Q: What does DFT-PBEsol give for Ar substituting for Al (ArAl) in copper dialuminide (CuAl2) in I4/mcm (remark: not checked against measurements)?
A: The formation energy relative to that of Ar's most stable site (extreme Cu-rich limit, where a native defect costs no energy) is 0.00 eV, the formation energy relative to that of Ar's most stable site (extreme Al-rich limit, where a native defect costs no energy) is 0.00 eV and the formation energy relative to that of Ar's most stable site (chemical potentials midway between their two extremes) is 0.00 eV.

Task: estimate the RPBE result for Ar substituting for Si (ArSi) in molybdenum disilicide (MoSi2) in I4/mmm (remark: not checked against measurements).
Answer: formation energy relative to that of Ar's most stable site (extreme Mo-rich limit, where a native defect costs no energy) 0.00 eV, formation energy relative to that of Ar's most stable site (extreme Si-rich limit, where a native defect costs no energy) 2.00 eV and formation energy relative to that of Ar's most stable site (chemical potentials midway between their two extremes) 0.00 eV

Task: estimate the DFT-PBEsol result for Ar substituting for Al (ArAl) in ruthenium aluminide (RuAl) in Pm-3m (remark: not checked against measurements).
Answer: formation energy relative to that of Ar's most stable site (extreme Ru-rich limit, where a native defect costs no energy) 0.18 eV, formation energy relative to that of Ar's most stable site (extreme Al-rich limit, where a native defect costs no energy) 2.46 eV and formation energy relative to that of Ar's most stable site (chemical potentials midway between their two extremes) 1.32 eV

Q: What does DFT-PBEsol give for Ar on Si's site in TiSi2 in Fddd (with a the shortest axis and c the longest) (remark: not checked against measurements)?
A: The formation energy relative to that of Ar's most stable site (extreme Ti-rich limit, where a native defect costs no energy) is 0.00 eV, the formation energy relative to that of Ar's most stable site (extreme Si-rich limit, where a native defect costs no energy) is 1.06 eV and the formation energy relative to that of Ar's most stable site (chemical potentials midway between their two extremes) is 0.00 eV.

Task: estimate the RPBE result for an Ar interstitial defect (Ar_i) in cobalt disilicide (CoSi2) in Fm-3m (remark: not checked against measurements; a host atom left its site as it relaxed; may depend on the cell's size).
Answer: formation energy relative to that of Ar's most stable site (extreme Co-rich limit, where a native defect costs no energy) 2.91 eV, formation energy relative to that of Ar's most stable site (extreme Si-rich limit, where a native defect costs no energy) 3.79 eV and formation energy relative to that of Ar's most stable site (chemical potentials midway between their two extremes) 3.34 eV